Computed values

With r2SCAN, we obtain for CuAu2PS4 (space group P1, #1) a vibrational free energy at 50 K of 38 meV atom⁻¹, a vibrational free energy at 100 K of 33 meV atom⁻¹, a vibrational free energy at 200 K of 12 meV atom⁻¹, a vibrational free energy at 298 K of -19 meV atom⁻¹, a vibrational free energy at 600 K of -154 meV atom⁻¹ and a vibrational free energy at 1000 K of -391 meV atom⁻¹.
Calculations on ordered CdSiAs1.5P0.5 (space group C2, #5) with r2SCAN yield a vibrational free energy at 50 K of 39 meV atom⁻¹, a vibrational free energy at 100 K of 35 meV atom⁻¹, a vibrational free energy at 200 K of 17 meV atom⁻¹, a vibrational free energy at 298 K of -11 meV atom⁻¹, a vibrational free energy at 600 K of -138 meV atom⁻¹ and a vibrational free energy at 1000 K of -364 meV atom⁻¹.
With r2SCAN, we obtain for Cr2AlC MAX phase a vibrational free energy at 50 K of 67 meV atom⁻¹, a vibrational free energy at 100 K of 66 meV atom⁻¹, a vibrational free energy at 200 K of 60 meV atom⁻¹, a vibrational free energy at 298 K of 45 meV atom⁻¹, a vibrational free energy at 600 K of -34 meV atom⁻¹ and a vibrational free energy at 1000 K of -195 meV atom⁻¹.
With r2SCAN+U, we obtain for Ba3MnSb2O9 (space group P-3m1, #164) a vibrational free energy at 50 K of 54 meV atom⁻¹, a vibrational free energy at 100 K of 51 meV atom⁻¹, a vibrational free energy at 200 K of 39 meV atom⁻¹, a vibrational free energy at 298 K of 19 meV atom⁻¹, a vibrational free energy at 600 K of -83 meV atom⁻¹ and a vibrational free energy at 1000 K of -276 meV atom⁻¹.